Computed values

crystal  symmetry  system  theory  remark  electron affinity [eV]  experiment
In5NAs3Sb  R3m  (11-20) surface, 6.3 Å film  HSE06  -  4.22  -
HfSnPtSe6  -  Hf_Sn^{×} in a sheet, simulation box of 36 atoms  r2SCAN  -  4.86  -
monoclinic ordered Cd0.75Zn0.25S0.75Te0.25  Cm  (010) face, film thickness 6.2 Å  LDA  -  4.03  -
monoclinic Cs2Cd2OSe2  C2/m  (010) face, film thickness 8.7 Å  HISS+SOC  -  2.26  -
hexagonal BeZn2STe2  P6_3mc  (10-10) face, film thickness 6.9 Å  HSE12+SOC  -  3.03  -
monoclinic FrRbCu2Te2  Cm  (010) face, film thickness 6.5 Å  HSE06  -  2.20  -
rhombohedral InBiSe2  R3m  (11-20) face, film thickness 4.2 Å  HSEsol  -  3.06  -
triclinic InSb2Se  P-1  (010) face, film thickness 20.9 Å  sX-LDA  -  4.27  -
trigonal RbTlZn2Sb2  P-3m1  (11-20) face, film thickness 4.5 Å  HSE06  -  2.80  -
WZ AlAs  -  (11-20) face, film thickness 10.0 Å  PBEsol  -  3.98  AlAs (zincblende, F-43m): electron affinity = 3.5 eV (298 K)
orthorhombic Ba2CdP2  Cmc2_1  (100) face, film thickness 8.9 Å  GAM  -  2.69  -
W2MoS4Te2  -  Mo_Te^{×} (next to 1 Mo and 2 W) in a sheet, simulation box of 27 atoms  HSEsol  doubtful  3.30  -
tetragonal SrYSe2F  P4/nmm  (100) face, film thickness 8.1 Å  r²SCAN+D3(BJ)-ATM  -  3.55  -
monoclinic InGa2P3  C2  (100) face, film thickness 11.8 Å  HISS+SOC  -  3.76  -
monoclinic Na3BiO4  P2/c  (010) face, film thickness 13.4 Å  LDA  -  4.02  -
orthorhombic ordered Hg0.4Zn0.6S0.4Te0.6  Imm2  (100) face, film thickness 8.4 Å  TASK  -  3.87  -
monoclinic PbSnSSe  P2_1/m  (010) face, film thickness 4.2 Å  LDA  -  3.74  -
CdZn2S3  P31m  (10-10) surface, 11.7 Å film  PBEsol  -  3.92  -
monoclinic LiPoO2Br  P2_1/m  (001) face, film thickness 7.2 Å  r²SCAN+D3(BJ)-ATM  -  3.96  -
monoclinic BaNb2O6  C2/m  (010) face, film thickness 7.8 Å  LDA  -  2.85  -
NaAg2AsO4  I-42m  (100) surface, 4.9 Å film  LDA  -  4.13  -
monoclinic TlZnCl3  C2/m  (001) face, film thickness 4.9 Å  HSE06  -  2.44  -
monoclinic ordered Hf0.6Zr0.4S0.2Se1.8  Cm  sheet, 1 layer thick  rVV10  -  5.17  -
tetragonal RbAuS2  P4/mbm  (101) face, film thickness 14.5 Å  HSE12s  -  2.95  -